Computed values

Rb3Bi3ZrS8 (space group R-3m, No. 166) | r2SCAN+rVV10 | distance to the next valence band: 0.00 eV
Ba5In2As6 (space group Pbam, No. 55) | r2SCAN+rVV10 | distance to the next valence band: 0.00 eV
Ca2SnTe3 (space group Immm, No. 71) | r2SCAN+rVV10 | distance to the next valence band: 1.04 eV
SrAg2Te2 (space group P-3m1, No. 164) | r2SCAN+rVV10 | distance to the next valence band: 0.00 eV
Ca2SiO4 (space group P21/m) | r2SCAN | distance to the next valence band: 0.15 eV
NaLi2AsBr6 (space group R3, No. 146) | r2SCAN+rVV10 | distance to the next valence band: 0.35 eV
Li6GeO4Br2 (space group F-43m, No. 216) | r2SCAN | distance to the next valence band: 0.00 eV
Ba4LaTiNb3O15 (space group P3m1, No. 156) | r2SCAN | distance to the next valence band: 0.00 eV
molybdenum trioxide (space group Cmcm, No. 63) | r2SCAN | distance to the next valence band: 0.03 eV
K2LiSrBr5 (space group Cmc21, No. 36) | r2SCAN+rVV10 | distance to the next valence band: 0.00 eV
Ba3Lu2Zn5O11 (space group F-43m, No. 216) | r2SCAN | distance to the next valence band: 0.00 eV
CaAg2V4O12 (space group P4/nbm, No. 125) | r2SCAN | distance to the next valence band: 0.00 eV
Li2BaSnSe4 (space group I-42m, No. 121) | r2SCAN+rVV10 | distance to the next valence band: 0.44 eV
CsAs3O8 (space group C2/c, No. 15) | r2SCAN | distance to the next valence band: 0.23 eV
C4H4ClN3 (space group Cmce) | r2SCAN+rVV10 | distance to the next valence band: 0.00 eV
C14H20O2 (space group P-1, No. 2) | r2SCAN+rVV10 | distance to the next valence band: 0.06 eV
Rb2CuBr7 (space group I4/mmm, No. 139) | r2SCAN+rVV10 | distance to the next valence band: 0.00 eV
Li4FeH6 (space group Im-3m, No. 229) | r2SCAN | distance to the next valence band: 0.00 eV
RbZrS2F (space group P21/m, No. 11) | r2SCAN+rVV10 | distance to the next valence band: 0.02 eV
ordered RbI0.5Br0.5 (space group R-3m, No. 166) | r2SCAN+rVV10 | distance to the next valence band: 0.00 eV
C7H6ClNO5 (space group P-1) | r2SCAN+rVV10 | distance to the next valence band: 0.45 eV
KYZnSe3 (space group Cmcm, No. 63) | r2SCAN+rVV10 | distance to the next valence band: 0.01 eV
InSb3Se6 (space group P21/m, No. 11) | r2SCAN+rVV10 | distance to the next valence band: 0.76 eV
BaAl4Se7 (space group Pmn21, No. 31) | r2SCAN+rVV10 | distance to the next valence band: 0.00 eV